First-principles data

Q: What does DFT-r2SCAN give for ZrV2S3Se3 (P3m1)?
A: The total magnetic moment per atom is 0.23 μ_B/atom.

Task: estimate the PBEsol+SOC result for manganese(II) hexafluorotitanate (R-3).
Answer: total magnetic moment per atom 0.62 μ_B/atom